Relaxed structures from a DFT study of interstitial As at the 30° Shockley partial in Si (Fd-3m)

They can include metastable forms and reference structures, such as a clean host or a free molecule. Learned potentials proposed many of the starting structures, and made any amorphous part.

The defect in the perfect supercell (AsSi576, charge +2, net moment 1 μB), relaxed in r2SCAN:
577
Lattice="20.0042 -18.8602 0 20.0042 18.8602 0 0 0 15.3993" pbc="T T T"
Si 20.007 -16.497 0.004
Si 22.23 -15.715 0.004
Si 15.56 -13.352 0.003
Si 22.225 -13.358 0.004
Si 17.783 -12.57 0.003
Si 24.448 -12.574 0.005
Si 11.115 -10.213 0.003
Si 17.78 -10.213 0.003
Si 24.442 -10.217 0.004
Si 13.337 -9.428 0.003
Si 20.002 -9.428 0.003
Si 26.665 -9.432 0.013
Si 13.335 -7.071 0.003
Si 19.999 -7.071 0.002
Si 26.632 -7.076 0.015
Si 8.893 -6.287 0.003
Si 15.557 -6.286 0.002
Si 22.22 -6.283 0.004
Si 8.892 -3.93 0.004
Si 15.558 -3.93 0.003
Si 22.223 -3.926 0.003
Si 28.884 -3.892 0.012
Si 4.45 -3.142 0.003
Si 11.115 -3.146 0.004
Si 17.78 -3.143 0.003
Si 24.444 -3.137 0.005
Si 31.116 -3.121 0.029
Si 4.448 -0.785 0.004
Si 11.115 -0.789 0.004
Si 17.782 -0.786 0.003
Si 24.446 -0.78 0.003
Si 31.109 -0.766 0.006
Si 37.796 -0.773 0.012
Si 0.011 0.007 0.004
Si 6.671 -0.001 0.003
Si 13.339 -0.01 0.006
Si 20.003 0.002 0.003
Si 26.667 0.009 0.005
Si 33.334 0.009 0.022
Si 13.343 2.345 0.011
Si 6.668 2.356 0.004
Si 20.006 2.359 0.003
Si 26.671 2.366 0.003
Si 33.344 2.37 0.001
Si 8.892 3.137 0.005
Si 15.563 3.137 0.005
Si 22.227 3.146 0.003
Si 28.893 3.151 0.004
Si 35.567 3.151 0.006
Si 8.89 5.495 0.008
Si 15.567 5.494 0.008
Si 22.23 5.503 0.003
Si 28.895 5.507 0.003
Si 11.113 6.275 0.007
Si 17.787 6.285 0.004
Si 24.451 6.29 0.002
Si 31.118 6.291 0.003
Si 11.136 8.636 0.022
Si 17.794 8.643 0.007
Si 24.453 8.647 0.003
Si 13.353 9.428 0.006
Si 20.015 9.43 0.005
Si 26.675 9.432 0.003
Si 13.353 11.786 0.031
Si 20.014 11.787 0.005
Si 26.675 11.789 0.003
Si 15.574 12.559 -0.001
Si 22.235 12.575 0.003
Si 22.233 14.931 0.004
Si 28.825 -6.24 0.109
Si 35.601 -3.944 0.057
Si 18.897 -15.711 1.929
Si 18.893 -13.355 1.928
Si 25.559 -13.361 1.929
Si 14.449 -12.569 1.928
Si 21.116 -12.571 1.929
Si 14.447 -10.213 1.928
Si 21.112 -10.215 1.928
Si 27.781 -10.221 1.932
Si 10.004 -9.428 1.928
Si 16.67 -9.428 1.928
Si 23.334 -9.428 1.93
Si 10.003 -7.071 1.928
Si 16.667 -7.072 1.927
Si 23.32 -7.071 1.932
Si 12.225 -6.287 1.928
Si 18.888 -6.285 1.926
Si 25.538 -6.28 1.94
Si 32.23 -6.282 1.939
Si 5.56 -3.929 1.928
Si 12.226 -3.93 1.929
Si 18.89 -3.928 1.927
Si 25.554 -3.923 1.929
Si 32.228 -3.928 1.94
Si 7.782 -3.144 1.928
Si 14.448 -3.147 1.929
Si 21.112 -3.139 1.927
Si 27.772 -3.121 1.941
Si 34.443 -3.127 1.942
Si 1.117 -0.782 1.93
Si 7.782 -0.787 1.928
Si 14.451 -0.791 1.93
Si 21.114 -0.783 1.928
Si 27.777 -0.767 1.933
Si 34.46 -0.772 1.937
Si 3.339 0.002 1.928
Si 10.004 -0.003 1.928
Si 16.672 -0.002 1.929
Si 23.335 0.005 1.928
Si 30.001 0.013 1.936
Si 36.682 0.011 1.934
Si 3.335 2.359 1.929
Si 10.004 2.354 1.929
Si 16.674 2.355 1.93
Si 23.338 2.362 1.928
Si 30.006 2.369 1.929
Si 36.678 2.367 1.93
Si 5.558 3.143 1.929
Si 12.227 3.138 1.929
Si 18.895 3.143 1.928
Si 32.229 3.148 1.93
Si 25.559 3.151 1.927
Si 12.231 5.497 1.931
Si 18.898 5.501 1.929
Si 25.562 5.507 1.927
Si 32.231 5.506 1.927
Si 7.778 6.283 1.93
Si 14.453 6.283 1.929
Si 21.12 6.288 1.928
Si 27.784 6.291 1.928
Si 14.458 8.641 1.933
Si 21.124 8.645 1.929
Si 27.786 8.648 1.928
Si 9.997 9.427 1.933
Si 16.678 9.432 1.927
Si 23.344 9.432 1.928
Si 16.685 11.791 1.936
Si 23.345 11.789 1.928
Si 18.906 12.575 1.929
Si 25.566 12.575 1.928
Si 18.899 14.931 1.934
Si 21.122 15.721 1.927
Si 30.013 -7.078 1.953
Si 20.007 -16.498 3.854
Si 22.229 -15.714 3.853
Si 15.56 -13.353 3.853
Si 22.226 -13.358 3.853
Si 17.782 -12.57 3.853
Si 24.448 -12.573 3.853
Si 11.115 -10.213 3.852
Si 17.78 -10.213 3.853
Si 24.445 -10.217 3.853
Si 13.337 -9.428 3.853
Si 20.002 -9.428 3.853
Si 26.667 -9.43 3.853
Si 13.336 -7.072 3.853
Si 19.992 -7.071 3.853
Si 26.662 -7.074 3.853
Si 8.893 -6.286 3.853
Si 15.558 -6.288 3.853
Si 22.21 -6.282 3.853
Si 28.882 -6.28 3.853
Si 8.892 -3.929 3.853
Si 15.56 -3.932 3.853
Si 22.221 -3.925 3.852
Si 28.893 -3.921 3.854
Si 35.574 -3.929 3.856
Si 4.448 -3.142 3.852
Si 11.114 -3.145 3.853
Si 17.781 -3.143 3.853
Si 24.442 -3.135 3.852
Si 31.114 -3.132 3.858
Si 4.448 -0.785 3.853
Si 11.116 -0.788 3.853
Si 17.783 -0.787 3.853
Si 24.445 -0.778 3.853
Si 31.118 -0.776 3.855
Si 37.793 -0.78 3.856
Si 0.006 0.005 3.854
Si 6.671 0 3.853
Si 13.338 -0.003 3.853
Si 20.004 0.002 3.853
Si 26.663 0.018 3.854
Si 33.339 0.01 3.858
Si 6.669 2.357 3.853
Si 13.34 2.354 3.853
Si 20.006 2.359 3.853
Si 26.669 2.372 3.853
Si 33.343 2.366 3.854
Si 8.892 3.14 3.853
Si 15.561 3.141 3.853
Si 22.228 3.146 3.853
Si 28.893 3.152 3.854
Si 35.565 3.15 3.854
Si 8.892 5.497 3.853
Si 15.565 5.499 3.853
Si 22.23 5.503 3.853
Si 28.896 5.508 3.853
Si 11.115 6.283 3.853
Si 17.786 6.288 3.852
Si 24.452 6.29 3.853
Si 31.119 6.29 3.852
Si 11.12 8.641 3.853
Si 17.79 8.646 3.852
Si 24.454 8.647 3.853
Si 13.341 9.43 3.854
Si 20.012 9.431 3.853
Si 26.676 9.432 3.853
Si 13.344 11.786 3.856
Si 20.015 11.788 3.854
Si 26.675 11.789 3.853
Si 15.565 12.576 3.855
Si 22.235 12.576 3.853
Si 22.23 14.932 3.853
Si 17.789 15.724 3.855
Si 18.896 -15.712 5.778
Si 18.893 -13.355 5.778
Si 25.559 -13.361 5.777
Si 14.448 -12.569 5.778
Si 21.115 -12.571 5.777
Si 14.448 -10.212 5.778
Si 21.112 -10.215 5.777
Si 27.782 -10.221 5.774
Si 10.004 -9.429 5.778
Si 16.67 -9.428 5.778
Si 23.334 -9.428 5.776
Si 10.004 -7.072 5.778
Si 16.667 -7.072 5.779
Si 23.32 -7.071 5.773
Si 30.015 -7.077 5.752
Si 12.225 -6.287 5.778
Si 18.888 -6.285 5.779
Si 25.537 -6.28 5.765
Si 32.231 -6.279 5.772
Si 5.557 -3.928 5.778
Si 12.226 -3.93 5.777
Si 18.892 -3.928 5.778
Si 25.553 -3.923 5.776
Si 32.233 -3.923 5.775
Si 7.78 -3.144 5.778
Si 14.449 -3.147 5.777
Si 21.113 -3.14 5.779
Si 27.77 -3.121 5.766
Si 34.454 -3.135 5.777
Si 1.116 -0.783 5.777
Si 7.781 -0.787 5.777
Si 14.451 -0.791 5.775
Si 21.114 -0.783 5.778
Si 27.779 -0.767 5.773
Si 34.458 -0.778 5.777
Si 3.339 0.002 5.777
Si 10.004 -0.003 5.777
Si 16.672 -0.002 5.777
Si 23.335 0.005 5.779
Si 30.003 0.012 5.776
Si 36.679 0.008 5.778
Si 3.335 2.359 5.777
Si 10.004 2.354 5.776
Si 16.674 2.355 5.776
Si 23.338 2.362 5.778
Si 30.006 2.368 5.777
Si 36.678 2.364 5.778
Si 5.558 3.143 5.777
Si 12.227 3.138 5.776
Si 18.895 3.145 5.777
Si 25.559 3.151 5.779
Si 32.229 3.151 5.778
Si 12.231 5.496 5.774
Si 18.897 5.503 5.777
Si 25.562 5.507 5.779
Si 32.23 5.507 5.778
Si 7.778 6.283 5.776
Si 14.452 6.284 5.777
Si 21.119 6.288 5.778
Si 27.785 6.291 5.778
Si 14.458 8.641 5.774
Si 21.123 8.645 5.777
Si 27.786 8.647 5.778
Si 9.997 9.428 5.772
Si 16.679 9.431 5.776
Si 23.343 9.433 5.777
Si 16.684 11.788 5.775
Si 23.343 11.789 5.778
Si 18.904 12.576 5.777
Si 25.565 12.575 5.778
Si 18.901 14.933 5.777
Si 21.122 15.721 5.777
Si 28.823 -6.238 7.594
Si 20.007 -16.498 7.702
Si 22.229 -15.715 7.702
Si 15.56 -13.353 7.702
Si 22.225 -13.358 7.702
Si 17.783 -12.57 7.702
Si 24.448 -12.574 7.701
Si 11.115 -10.214 7.703
Si 17.78 -10.213 7.702
Si 24.442 -10.217 7.702
Si 13.337 -9.428 7.703
Si 20.002 -9.428 7.702
Si 26.665 -9.432 7.693
Si 13.335 -7.071 7.703
Si 19.999 -7.071 7.703
Si 26.631 -7.076 7.69
Si 8.893 -6.287 7.702
Si 15.557 -6.286 7.703
Si 22.221 -6.283 7.702
Si 8.892 -3.93 7.702
Si 15.559 -3.93 7.702
Si 22.224 -3.926 7.704
Si 28.887 -3.89 7.69
Si 35.576 -3.928 7.697
Si 4.448 -3.142 7.703
Si 11.114 -3.146 7.702
Si 17.781 -3.143 7.703
Si 24.446 -3.137 7.702
Si 31.116 -3.128 7.691
Si 4.448 -0.785 7.702
Si 11.115 -0.789 7.701
Si 17.782 -0.786 7.702
Si 24.448 -0.78 7.703
Si 31.118 -0.772 7.699
Si 37.793 -0.779 7.699
Si 0.007 0.005 7.701
Si 6.67 -0.002 7.702
Si 13.339 -0.01 7.699
Si 20.003 0.002 7.703
Si 26.669 0.008 7.702
Si 33.341 0.01 7.697
Si 13.343 2.345 7.694
Si 6.668 2.355 7.702
Si 20.006 2.359 7.702
Si 26.672 2.365 7.704
Si 33.343 2.367 7.701
Si 8.891 3.137 7.701
Si 15.563 3.137 7.701
Si 22.227 3.146 7.703
Si 28.894 3.15 7.702
Si 35.566 3.151 7.701
Si 8.89 5.495 7.698
Si 15.567 5.494 7.698
Si 22.23 5.503 7.702
Si 28.896 5.506 7.703
Si 11.113 6.275 7.698
Si 17.787 6.287 7.703
Si 24.451 6.29 7.703
Si 31.119 6.289 7.703
Si 11.138 8.635 7.681
Si 17.793 8.646 7.699
Si 24.453 8.647 7.703
Si 13.354 9.432 7.699
Si 20.013 9.432 7.701
Si 26.675 9.432 7.703
Si 13.357 11.788 7.68
Si 20.012 11.788 7.702
Si 26.675 11.789 7.702
Si 15.575 12.577 7.699
Si 22.233 12.576 7.703
Si 22.229 14.932 7.703
Si 17.79 15.724 7.7
Si 29.986 -6.993 9.486
Si 18.898 -15.71 9.626
Si 18.894 -13.354 9.627
Si 25.555 -13.363 9.627
Si 14.449 -12.569 9.627
Si 21.117 -12.571 9.627
Si 14.448 -10.212 9.628
Si 21.112 -10.214 9.627
Si 27.755 -10.227 9.628
Si 10.003 -9.428 9.627
Si 16.67 -9.428 9.627
Si 23.334 -9.428 9.626
Si 10.003 -7.072 9.627
Si 16.668 -7.071 9.628
Si 23.329 -7.072 9.628
Si 12.225 -6.286 9.628
Si 18.89 -6.285 9.628
Si 25.549 -6.277 9.624
Si 32.245 -6.259 9.586
Si 5.559 -3.93 9.627
Si 12.225 -3.93 9.627
Si 18.891 -3.928 9.627
Si 25.557 -3.922 9.629
Si 32.236 -3.907 9.612
Si 7.781 -3.146 9.627
Si 14.448 -3.145 9.627
Si 21.113 -3.14 9.627
Si 27.779 -3.132 9.625
Si 34.453 -3.121 9.614
Si 1.116 -0.783 9.626
Si 7.78 -0.789 9.626
Si 14.45 -0.789 9.627
Si 21.114 -0.783 9.627
Si 27.782 -0.775 9.628
Si 34.464 -0.768 9.619
Si 3.338 0.001 9.627
Si 10.003 -0.007 9.626
Si 16.671 -0.002 9.627
Si 23.336 0.004 9.627
Si 30.004 0.01 9.623
Si 36.685 0.013 9.622
Si 10.001 2.349 9.624
Si 3.334 2.358 9.627
Si 16.674 2.355 9.627
Si 23.338 2.361 9.627
Si 30.006 2.367 9.628
Si 36.68 2.369 9.626
Si 5.557 3.14 9.627
Si 12.23 3.118 9.62
Si 18.895 3.143 9.627
Si 25.56 3.148 9.628
Si 32.23 3.147 9.626
Si 12.244 5.471 9.601
Si 18.898 5.5 9.627
Si 25.562 5.505 9.627
Si 32.231 5.506 9.629
Si 7.777 6.274 9.621
Si 14.459 6.274 9.626
Si 21.119 6.288 9.627
Si 27.784 6.29 9.627
Si 14.473 8.63 9.612
Si 21.122 8.644 9.626
Si 27.786 8.647 9.627
Si 9.973 9.402 9.6
Si 16.686 9.434 9.626
Si 23.343 9.432 9.627
Si 16.678 11.793 9.626
Si 23.343 11.788 9.627
Si 18.901 12.574 9.628
Si 25.564 12.574 9.627
Si 18.897 14.93 9.623
Si 21.12 15.72 9.629
Si 30.654 -8.037 11.55
Si 28.852 -6.273 11.549
Si 35.602 -3.951 11.498
Si 31.13 -3.121 11.537
Si 37.796 -0.774 11.544
Si 33.336 0.01 11.535
Si 13.29 11.765 11.546
Si 20.007 -16.497 11.551
Si 22.23 -15.715 11.552
Si 15.56 -13.352 11.552
Si 22.225 -13.358 11.552
Si 17.784 -12.569 11.552
Si 24.448 -12.575 11.552
Si 11.115 -10.213 11.552
Si 17.78 -10.213 11.552
Si 24.438 -10.218 11.552
Si 13.337 -9.428 11.552
Si 20.003 -9.428 11.552
Si 26.661 -9.433 11.553
Si 13.336 -7.071 11.552
Si 20 -7.071 11.552
Si 26.642 -7.081 11.553
Si 8.892 -6.286 11.552
Si 15.558 -6.286 11.552
Si 22.221 -6.283 11.552
Si 8.892 -3.93 11.552
Si 15.559 -3.93 11.552
Si 22.223 -3.926 11.552
Si 28.902 -3.9 11.557
Si 4.449 -3.145 11.552
Si 11.114 -3.145 11.552
Si 17.781 -3.143 11.552
Si 24.444 -3.137 11.552
Si 4.445 -0.789 11.552
Si 11.115 -0.788 11.552
Si 17.782 -0.786 11.552
Si 24.447 -0.78 11.552
Si 31.113 -0.767 11.553
Si 0.012 0.007 11.552
Si 6.667 -0.009 11.552
Si 13.338 -0.006 11.552
Si 20.004 0.002 11.552
Si 26.668 0.008 11.552
Si 6.66 2.345 11.552
Si 13.341 2.35 11.552
Si 20.006 2.359 11.552
Si 26.671 2.365 11.552
Si 33.345 2.371 11.555
Si 8.883 3.117 11.552
Si 15.563 3.137 11.552
Si 22.227 3.146 11.552
Si 28.893 3.15 11.552
Si 35.568 3.152 11.55
Si 8.861 5.47 11.552
Si 15.568 5.494 11.552
Si 22.23 5.503 11.552
Si 28.895 5.507 11.552
Si 11.112 6.137 11.552
Si 17.788 6.285 11.552
Si 24.451 6.29 11.552
Si 31.118 6.29 11.552
Si 11.183 8.483 11.552
Si 17.792 8.642 11.551
Si 24.453 8.646 11.552
Si 13.381 9.389 11.552
Si 20.013 9.429 11.552
Si 26.675 9.432 11.552
Si 20.012 11.786 11.551
Si 26.675 11.789 11.552
Si 15.551 12.555 11.558
Si 22.233 12.574 11.552
Si 22.231 14.93 11.551
Si 17.805 15.731 11.558
Si 18.899 -15.713 13.477
Si 18.892 -13.355 13.477
Si 25.555 -13.362 13.478
Si 14.449 -12.569 13.477
Si 21.116 -12.572 13.478
Si 14.448 -10.212 13.477
Si 21.111 -10.215 13.478
Si 27.754 -10.227 13.477
Si 10.003 -9.428 13.477
Si 16.67 -9.428 13.477
Si 23.333 -9.429 13.478
Si 10.003 -7.072 13.477
Si 16.668 -7.071 13.477
Si 23.328 -7.072 13.477
Si 12.225 -6.286 13.477
Si 18.89 -6.285 13.477
Si 25.548 -6.277 13.481
Si 32.255 -6.273 13.515
Si 5.559 -3.93 13.477
Si 12.225 -3.93 13.477
Si 18.891 -3.928 13.477
Si 25.553 -3.922 13.478
Si 32.184 -3.923 13.488
Si 7.781 -3.145 13.478
Si 14.448 -3.145 13.477
Si 21.113 -3.14 13.477
Si 27.773 -3.131 13.48
As 34.467 -3.128 13.476
Si 1.117 -0.783 13.478
Si 7.78 -0.789 13.478
Si 14.45 -0.789 13.478
Si 21.114 -0.783 13.477
Si 27.779 -0.774 13.478
Si 34.461 -0.706 13.478
Si 3.34 0.001 13.478
Si 10.003 -0.007 13.478
Si 16.671 -0.002 13.477
Si 23.336 0.004 13.477
Si 30 0.012 13.478
Si 36.704 0.011 13.477
Si 10.001 2.349 13.48
Si 3.334 2.358 13.478
Si 16.674 2.355 13.478
Si 23.338 2.361 13.477
Si 30.005 2.369 13.478
Si 36.675 2.371 13.477
Si 5.558 3.14 13.478
Si 12.23 3.117 13.485
Si 18.895 3.143 13.477
Si 25.559 3.149 13.477
Si 32.227 3.151 13.478
Si 12.244 5.471 13.502
Si 18.898 5.5 13.478
Si 25.562 5.505 13.477
Si 32.23 5.508 13.477
Si 7.777 6.275 13.484
Si 14.459 6.273 13.479
Si 21.119 6.287 13.477
Si 27.784 6.291 13.477
Si 14.474 8.629 13.492
Si 21.122 8.644 13.478
Si 27.786 8.647 13.477
Si 9.972 9.403 13.501
Si 16.689 9.428 13.48
Si 23.343 9.432 13.477
Si 16.686 11.785 13.473
Si 23.343 11.788 13.477
Si 18.906 12.571 13.477
Si 25.565 12.574 13.477
Si 18.907 14.927 13.477
Si 21.127 15.721 13.477
Si 29.987 -6.988 13.612
Si 17.807 15.732 15.398
